First-principles data

At the r2SCAN level, Bi on the Sn site in tetragonal rutile SnO₂ (charge state +1) (remark: such values missed their lab check, which had only other elements) shows a ΔE_B(Sn 3d) relative to the perfect crystal (initial state, mean of 2 atoms 3.2 Å from the defect centre) of 0.43 eV and a ΔE_B(Sn 3d) relative to the perfect crystal (initial state, mean of 3 atoms 3.8 Å from the defect centre) of 0.34 eV.